{"formula": "amorphous ternary oxide containing indium and gallium in a mole ratio of 1 to 5", "case": "O vacancy holding two H (charge +1; as H2; the missing O was bonded to 3 Ga; nearest metals Ga at 2.2 Å, Ga at 2.2 Å, Ga at 2.5 Å, In at 3.5 Å and Ga at 3.7 Å)", "xc": "LAK on r2SCAN geometries", "remark": "not checked against measurements; a learned potential made the glass; it may ionize in a larger cell; this form is never the stable one in HSE06", "rms EPR linewidth ΔB_rms (whole pattern, In, Ga and H hyperfine structure) [mT]": 63.2, "RMS field spread σ_B of the whole In, Ga and H EPR hyperfine pattern about its center of gravity (largest single-nucleus contribution excluded) [mT]": 38.0, "fractional spin participation ratio in a supercell of approximately 180 atoms": 0.054}